Simulation summary

Within HSE, the (001) surface of SrCo4Ge6 (I-42m) (12.8 Å film) is found to have a work function φ of 4.0 eV.
A (0001)-oriented film of MgAg$_3$Zn$_3$ (about 9 Å thick (on the ordered crystal's own axes), with Hg for the outermost Ag) was studied in vdW-DF, where its average DOS within approximately ±0.2 eV of the Fermi level equals 0.292 states/eV per atom.
Within GGA-PBEsol, BaRuV2O8 (P-3m1, no. 164) is found to have an average DOS within approximately ±0.4 eV of the Fermi level of 0.300 states/eV per atom, a spin polarization near the Fermi level of -56.90 %, a Hill-averaged shear modulus G$_H$ of 28.73 GPa, a VRH Young's modulus of 76.45 GPa, an elastic stiffness c11 of 139.6 GPa and an elastic stiffness c12 of 78.09 GPa.
Within PET-OMat-S (machine-learned potential), BaMg (Pmma) is found to have a bulk modulus K of 13 GPa.
Within GGA-PBEsol, a neutral Sb-on-As antisite defect ($\mathrm{Sb_{As}}$) (next to 6 Hf) in Hf$_3$ZrSb$_2$As$_2$ (P3m1) (32-atom cell) is found to have an average DOS within approximately ±0.4 eV of the Fermi level of 0.287 states/eV per atom.
Within GGA-PBEsol, CaFe$_3$O$_4$ (Pm$\bar{3}$m) is found to have a bulk modulus K of 175 GPa.
Within PET-OMAD-S (machine-learned potential), a Cd atom occupying an In lattice site ($\mathrm{Cd_{In}}$) (next to 1 Al, 5 In and 8 Pd) in ordered PdIn$_{0.75}$Al$_{0.25}$ (P4/mmm) (1 in 12) is found to have a substitution energy E$_{sub}$ of 0.0 eV.
Within r²SCAN+D3(BJ), Cl substituting for Se (6-fold site) in As8Se3 (R-3m) (1 in 12) is found to have a substitution energy E$_{sub}$ of 0.1 eV.